Simulation summary

According to DFT-r2SCAN, monoclinic ZnCo2O3 (C2/m) (in the ferromagnetic phase) has a net magnetic moment of 1.0 μB per atom. At the DFT-PBEsol level, monoclinic HfZnNa2O4 (C2/m) shows a shear modulus (Hill average) of 57.31 GPa, a Young's modulus (Hill average) of 146.0 GPa, a Poisson's ratio (Hill average) of 0.274, a longitudinal speed of sound in a polycrystal of 5.373 km/s and a transverse speed of sound in a polycrystal of 2.998 km/s. According to RPBE, monoclinic Cr3MoO8 (Pm) has a net magnetic moment of 0.6 μB per atom. At the DFT-PBEsol level, tetragonal HfPbO3 (I4/m) (+1% (001) biaxial strain) shows a mean electron effective mass of 0.39 electron masses. At the PW91 level, rhombohedral B2CS (R3m) (at 4.5 GPa) shows a volume of 9 Å³ per atom. At the DFT-PBEsol level, Sc4AlN5 (R-3m) (-1.2% biaxial strain in the (0001) plane) shows an energy relative to the unstrained cell of 5.207 meV/atom and a mean in-plane stress, positive in tension of -6.564 GPa. According to DFT-r2SCAN, δ-MoN (P63mc) has a density of states within about 0.4 eV of the Fermi level of 0.377 states/eV per atom. At the DFT (LDA) level, tetragonal Cu3NiAs2 (P-4m2) shows a volume of 13 Å³ per atom.